DFT results

In4AuAg (space group I422, No. 97) | SG4 | ΔE_mix vs. I4/mcm AgIn2 and I4/mcm AuIn2: -6.119 meV/atom